[r2SCAN on HSE06 geometries] 2H-AlN, complex of a Ge-for-Al substitution and a Ge-for-Al substitution, charge -1, spin 1/2, about Cs symmetry, nucleus: N with 3 Al at 1.87 to 1.91 Å and 1 Ge at 2.01 Å, 2.01 Å from the atom with the most spin, mean of 2 alike (remark: this charge is never the stable one; in a test radical the isotropic part was over 25% off the all-electron value): isotropic part of the nitrogen-14 hyperfine tensor = 65.8 MHz, axial part b of the ¹⁴N hyperfine interaction (A∥ = a_iso + 2b) = 4.77 MHz
[HSE06 ΔSCF] Si3N4 on Si(001), Si atom (bonded to 1 N at 1.63 Å, 1 H at 1.83 Å and 2 Si at 2.41 to 2.48 Å; bonded to the added H; 0.6 Å into the Si from the interface) at interstitial H (charge +1; 2.2 Å into the Si from the interface) in a stack (remark: atoms' shifts narrowly missed their lab check; one small model of the interface; the frozen core made Si's shifts 12% too large in test molecules): Si 2p core-level shift (CLS) referenced to the same atom in the defect-free cell = 1.13 eV
[transition-state theory on RPBE with PBEsol's prefactor] one Fe adatom at the triangular-microfaceted B step of the Rh(111) surface (remark: the same calculation in r2SCAN+rVV10 missed its lab check on barriers): terrace diffusion hop rate per path at 25 °C = 2.2e+09 s⁻¹, terrace diffusion hop rate per path at 100 °C = 9.1e+09 s⁻¹, terrace diffusion hop rate per path at 250 °C = 4.7e+10 s⁻¹, terrace diffusion hop rate per path at 400 °C = 1.2e+11 s⁻¹
[PBE0-D3(BJ)/SMD//B3LYP-D4] the aqueous cleavage of the Si-O bond of SiH(OSiH3)2-OSiH3 (a cluster model of hydrogen silsesquioxane) by HF2⁻, 3 further explicit waters, etchant at 1 mol/L, associative path (remark: this method missed its lab check; the change with temperature is unreliable): log10 of the Eyring rate constant per bond (s⁻¹) at 80 °C and 1 M etchant = 2.8
[DFT-r2SCAN] amorphous multicomponent oxide with In, Ga and Zn cations in a mole ratio of 5:1:6, O atom (bonded to 3 In; 3.77 Å from the defect) at interstitial H (charge +1; as a hydroxyl; nearest metals Ga at 2.4 Å, In at 2.6 Å, Zn at 2.9 Å, In at 3.1 Å and In at 3.2 Å) (remark: not checked against measurements; a learned potential made the glass; without the cell's charged background, about 0.2 eV higher per unit of positive charge; with the core hole its sign may differ): O 1s binding energy shift without final-state effects, relative to the O average in the defect-free film = -0.07 eV, initial-state O 1s core-level binding energy shift relative to the same atom in the defect-free structure = 0.03 eV
[r2SCAN with HSE06 band edges] AlGa3P4 [#215], Co-for-Al substitution, alloy with ordered site occupancies, growth conditions best suited to forming the defect, μ_Co − μ_Co(elemental) = -0.38 eV, μ_Al − μ_Al(elemental) = -0.83 eV (remark: an unsure finite-size correction; not checked against measurements): formation energy in the -3 charge state with the Fermi level at the valence band maximum = 7.43 eV
[rev-vdW-DF2] clean Ni(111) single-crystal surface, ordered monolayer of the thiol C11H24OS (R-SH → RS* + ½ H2, R = 11-hydroxyundecyl), Γ = 4.81 molecules nm⁻², 1/cell: total number of gauche linkages in the tails = 0 per cell, mean molecule–substrate bond count = 3 per molecule, avg. bond length, adsorbate S to substrate Ni = 2.23 Å
[DFT-r2SCAN] F-43m phase of GaP with Ge-for-P substitution at 6.25% of the P positions (doping level 1.5×10²¹ cm⁻³), periodic charge-neutral doping, pristine r2SCAN lattice constants, SOC not included (remark: not checked against measurements): E_V − E_F (undoped host with the same number of holes in jellium) = 0.333 eV
[B3LYP-D4/C-PCM] second intermediate in the aqueous cleavage of the Si-Si bond of SiH(OSiH3)(SiH3)-SiH3 (a cluster model of silicon's native oxide) by OH⁻ with N(CH3)4⁺, 3 further explicit waters, etchant at 1 mol/L, its parts already together, associative path; at this point: with the bond broken and a new group on the center: Si–Si_LG distance (LG: leaving group) = 4.057 Å
[DFT-r2SCAN] amorphous multicomponent oxide with In, Ga and Zn cations in a mole ratio of 1:1:4, O atom (bonded to 1 In, 1 Ga and 2 Zn; 2.32 Å from the defect) at an O vacancy holding one H (charge -1; as H on metal; the missing O was bonded to 2 Ga and 2 Zn; nearest metals Zn at 1.3 Å, Ga at 1.9 Å, Ga at 2.4 Å, Zn at 2.5 Å and Zn at 2.9 Å) (remark: such values missed their lab check; a learned potential made the glass; metals trap two of the electrons, and in HSE06 such forms are almost never as stable as charge +1): electric quadrupole coupling constant C_Q of the O-17 nucleus = -2.11 MHz, electric-field-gradient (EFG) asymmetry η = 0.74
[collision theory for hard spheres 5 Å across] gas-phase ligand exchange Hf(N(CH3)2)4 + AlCl3 → Hf(N(CH3)2)3Cl + Al(N(CH3)2)Cl2 (remark: not checked against measurements; no saddle was found, and the real rate may be far lower; the pair may be trapped as a complex): log10 k_∞ at 100 °C (upper limit, k_∞ in cm³ molecule⁻¹ s⁻¹) = -9.6, log10 k_∞ at 200 °C (upper limit, k_∞ in cm³ molecule⁻¹ s⁻¹) = -9.6, log10 k_∞ at 300 °C (upper limit, k_∞ in cm³ molecule⁻¹ s⁻¹) = -9.6, log10 k_∞ at 400 °C (upper limit, k_∞ in cm³ molecule⁻¹ s⁻¹) = -9.5
[HISS] Ge dangling bond back-bonded to three Ge atoms, plus added F, near the nitrided GeO2/Ge(001) interface, 0.9 Å from interface 2 on the Ge side (remark: one site in one model; the site was built around H, so may be tight; a lower structure may be missing; not checked against measurements): energy released on binding a free F atom, with the defect in charge state 0 both before and after = 4.41 eV, dissociation energy to release a free F atom with the Fermi level at the VBM of Ge (positive if bound) = 4.41 eV, E_bind (isolated F atom reference, E_F = E_V + E_g/2 of Ge, > 0 if bound) = 4.26 eV, binding energy relative to an isolated F atom with the Fermi level at the Ge conduction band minimum (positive = bound) = 3.79 eV
[r2SCAN-D4//ωB97X-D3(BJ)] the gas-phase protolysis YCp3 + HCl → YCp2Cl + CpH (remark: the same calculation in ωB97M-V missed its lab check on activation energies): ΔH‡(298 K) relative to separated reactants on the singlet surface = -30.1 kJ/mol
[DFT-HSE06] monoclinic ZrO2 [#14], Se-for-O substitution, 3-coordinate O site, mean O–Zr bond length 2.09 Å, spin-only moments 0 μB (charge +4) and 1 μB (charge +3), charge +4 in a higher-lying local minimum (remark: it has rearranged away from the named sites; one charge is never the lowest (negative U); such energies were too low in their lab check): vertical PL energy, conduction band electron captured by the defect at q = +4 = 1.60 eV, vertical photoionization energy for electron emission from charge state +3 = 5.21 eV
[DFT-r2SCAN] monoclinic HfO2(001) sandwiched between Ti3AlC(001) electrodes, added C atom (bonded to 1 Al at 2.01 Å, 2 Hf at 2.11 to 2.20 Å and 2 Ti at 2.19 to 2.59 Å; 1.5 Å outside the electrode's outer plane) at C on O's site (1.5 Å outside the electrode's outer plane) in a stack (remark: one small model of the interface; atoms move off their sites; the stack's own moments are left out): q_Bader(C) in the ground state = -2.30 e
[harmonic transition-state theory on r2SCAN+rVV10//rev-vdW-DF2] dissociation of adsorbed CH3C(O)O into adsorbed CH3CO and O on Pt(111) (remark: the same calculation in rev-vdW-DF2 missed its lab check on barriers): log10 of the rate constant of the forward reaction in s⁻¹ at 200 °C = -3.2, log10 of the rate constant of the forward reaction in s⁻¹ at 300 °C = -0.5, log10 of the rate constant of the forward reaction in s⁻¹ at 400 °C = 1.3, common logarithm of the rate constant of the back reaction in s⁻¹ per site, at 300 °C and unit coverages = 4.0
[ωB97M-V/SMD//B3LYP-D4] the second transition state in the aqueous cleavage of the Si-O bond of SiF3-OAl(OH)2(H2O) (a cluster model of a silicate of Al) by HF, 3 further explicit waters, etchant at 1 mol/L, associative path; at this point: H transfer: Si–O(leaving group) Wiberg bond index = 0.64, IAO charge on the central Si atom = 2.06 e, IAO atomic charge on the departing O atom = -0.95 e
[DD-r2SCAN + one-dimensional multiphonon theory with HSE06 coupling] beta-Ga2O3 [#12], Au-for-Ga substitution, Ga site in a shell of 6 O, mean radius 2.00 Å, charge states +1 and 0 with net moments of 1 μB and 0 μB respectively (remark: the host also self-traps holes; depends on where the coupling is taken; such values missed their lab check badly, and real capture can be far faster): direct multiphonon hole capture cross-section at 300 K, charge state 0 = 2.4e-20 cm²
[HSE06 + transition-state theory with r2SCAN prefactors] oxygen vacancy in amorphous In–Ga–Zn–O (In:Ga:Zn = 10:1:1), sample #3, 177 atoms (remark: a learned potential made the glass; not checked against measurements; corrected for the glass's own relaxation): lg(D_0 / cm² s⁻¹), charge state +2, Arrhenius fit over 100–400 °C = -0.9
[DFT-r2SCAN] Ga dangling bond back-bonded to three N atoms near the interface of SiO2 on the polar faces of GaN, 0.7 Å into the GaN from interface 1, the Ga face, (0001), of GaN against SiO2, total charge 0, reaction: among the atoms of Ga-H + NH3, a step that breaks Ga-H and N-H and forms Ga-N and H-H (remark: one path at one site in one model; a more direct path may be much lower; not checked against measurements): forward activation energy = 1.58 eV, reverse activation energy = 0.35 eV
[RPBE ΔSCF on r2SCAN+rVV10 geometries] Ru(0001) with 1 ML of H in fcc sites, C atom (bonded to 3 H and Al) of intact adsorbed AlMeCl2, coverage 0.99 × 10¹⁴ cm⁻² (remark: not checked against measurements): core-level C 1s binding-energy shift (relative to C bonded to 3 H and Al in gaseous AlMeCl2, after adding the adsorbate-free surface's work function) = -2.84 eV
[DFT-PBEsol] single Ir adatom at a B-type step on Ir(111) with Co in every other edge site (remark: the same calculation in r2SCAN+rVV10 missed its lab check on metal adatoms; the adatom is metastable, as it's lower once it enters or rearranges the surface; the added element's arrangement is assumed): adsorption energy at the base of the step, with respect to an isolated atom (negative means binding) = -7.247 eV
[DFT-HSE06] C [Fd-3m], Mg on C's site next to a vacancy of C, in its lowest form at each charge: formation enthalpy change ΔH_f of the defect (q = -2, E_F = E_VBM) at -1.5% hydrostatic volumetric strain = 281 meV, formation enthalpy change ΔH_f of the defect (q = -2, E_F = E_VBM) at +1.5% hydrostatic volumetric strain = -285 meV, change in defect formation energy at -2% biaxial strain in the (001) plane, most favorable orientation, charge state -2, Fermi level at the VBM = 318 meV, change in defect formation energy at +2% biaxial strain in the (001) plane, most favorable orientation, charge state -2, Fermi level at the VBM = -1222 meV, ΔE_form (-1% strain, uniaxial stress ∥ [110], q = -2, E_F at VBM, most stable orientation) = -33 meV, ΔE_form (+1% strain, uniaxial stress ∥ [110], q = -2, E_F at VBM, most stable orientation) = -387 meV
[DD-PBE0 on HSE06 geometries] rocksalt MgO, complex of an Al-for-Mg substitution and a Mg-site vacancy, charge +1, spin 1, about C2v symmetry, nucleus: Mg with 6 O at 2.01 to 2.23 Å, 2.23 Å from the atom with the most spin, mean of 2 alike: ²⁵Mg quadrupolar coupling constant C_Q = 7.11 MHz, N↑ − N↓ in the atom's Voronoi cell = 0.010 electrons